First-principles data

Formula & Symmetry & System & expt. & Theory & Result \\
\hline
Bi₂SSeI₂ & - & Te_I (site 2 of 2) in a sheet, on 1 of 12 sublattice sites & - & HSE06 & lattice constant a 4.235 Å; lattice parameter b 7.426 Å; out-of-plane distance between the outermost atoms 4.029 Å; ⟨d_NN⟩ (dopant site, 3-fold coordination) 3.116 Å; areal strain based on area per atom -0.177 % \\
ordered Hf₀.₄Zr₀.₆N & I4/mmm & - & - & PBEsol & lowest q = 0 optical phonon frequency ν_opt (minus sign if imaginary) 103.5 cm⁻¹ \\
TaNb₂Fe₈Al & P3m1 & Vac_Nb× (next to 1 Al, 12 Fe and 3 Ta), 36-atom simulation cell, with respect to the elemental phases & - & r2SCAN & energy of formation 3.24 eV \\
CrVO4-type aluminum orthophosphate & - & Ge_P, on 1 of 8 sublattice sites & undoped AlPO4 (phase not stated): optical gap 8.1 eV & DD-r²SCANH & computed largest energy gap near the Fermi level 6.120 eV; net magnetic moment of the simulation cell (spin only) 1 μB; highest spin moment of any atom 0.391 μB \\